crystal  space group  system  method  remark  result
YbBi2O4Cl  P4/mmm  neutral O vacancy, 32-atom cell  r2SCAN meta-GGA  -  average outward breathing displacement of the defect's nearest neighbours 0.183 angstrom; max. displacement of host atoms 0.237 angstrom
Ir6Al2B  -  (111) thin film, ~9 Å thick, indexed on the ordered crystal's axes, outermost Al replaced by Ga  HSE06 hybrid DFT  -  calculated VBM–CBM gap 0.00 eV
Y2Zn5Si  No. 11  -  r2SCAN meta-GGA  -  cell length a 4.239 angstrom; unit-cell edge length b 8.697 angstrom; cell length c 8.114 angstrom
Ag2BiSbF8  No. 139  -  HSE06 hybrid DFT  -  calculated VBM–CBM gap 3.52 eV
Mg9In2Al  No. 123  neutral nitrogen at an interstitial site, supercell size: 48 atoms, reference: pure elements  r2SCAN meta-GGA  -  formation enthalpy -0.83 eV
MgLa2P2  -  (100) thin film, ~12 Å thick, indexed on the ordered crystal's axes, outermost La replaced by Sc  HSE12s  -  workfunction 3.28 eV
Fe3Co2(110) surface  No. 123  t_film = 5.9 Å  PBEsol+DMFT  -  highest long-lived on-site d-electron moment in the paramagnetic (PM) phase 2.629 μB; largest equal-time local magnetic moment of any d shell 2.812 μB
Sc2NiAl  -  (110) thin film, thickness of about 9 Å, with substitution of the outermost Al by In  HSE06 hybrid DFT  doubtful: this k-mesh is coarse for a metal  workfunction 3.79 eV